Q: What does r2SCAN meta-GGA give for C16H6Cl2N4 [P2_1/c] (under an applied pressure of 2 GPa)?
A: The electron effective mass m* is 1.89 m₀.

Task: estimate the HSE06 hybrid DFT result for Sr5Bi2OTe [P4/mmm] (under an applied pressure of 4.5 GPa).
Answer: calculated minimum direct band gap 1.225 eV